DFT results

Ni₅Co₅Cu (space group Cm)
functional: PBEsol
magnetic moment: 1.03 μB per atom

LaCoIn₅ (space group P4/mmm), Co-site Fe, substituted fraction x = 1/4
functional: PBEsol
density of electronic states g(E) within roughly 0.4 eV on either side of the Fermi level: 0.512 states/eV per atom
spin polarization around the Fermi energy: -8.35 %
net magnetic moment of the simulation cell (spin only): 0.877 μ_B
maximum atom-resolved spin moment: 1.530 μ_B

PbZrF₆ (space group Cmme), (110) face, 15.6 Å thick film
functional: PET-OMat-S (machine-learned potential)
γ_surf: 0.26 J m-2

Nb3V5Pd (space group Imm2)
functional: PBEsol
cell volume per atom: 14.7 Å³ per atom